r2SCAN predicts that hexagonal Mo2Mn3Fe (space group P6_3/mmc, hexagonal) has an interband ε2 (3 eV) of 26 and an interband ε2 (5 eV) of 12. r2SCAN gives CaAuSi (space group P63/mmc) an interband ε2 (3 eV) of 3.5 and an interband ε2 (5 eV) of 7.6.